First-principles data

Crystal  System  Functional  Remark  A_iso(¹¹⁵In) [MHz]  Principal ¹¹⁵In hyperfine coupling constant of least magnitude [MHz]  Intermediate-magnitude principal value of the ¹¹⁵In hyperfine tensor [MHz]  Largest-magnitude principal value of the ¹¹⁵In hyperfine tensor [MHz]
low-density a-InGaZnO4 (ρ = 5.24 g/cm³)  In atom (neighbours O at 2.02, 2.11, 2.13, 2.15 and 2.18 Å; nearest metal In at 3.10 Å; 4.56 Å from the defect) at interstitial H (charge 0; as H on metal; nearest metals Zn at 1.7 Å, Zn at 2.3 Å, Zn at 2.9 Å, Ga at 3.1 Å and In at 3.4 Å)  r²SCAN  a learned potential made the glass; this method's Ga and In couplings were 30 to 70% too small in two measured radicals; the isotropic part lacks core polarization; this form is never the stable one in HSE06  14.8  9.5  10.7  24.1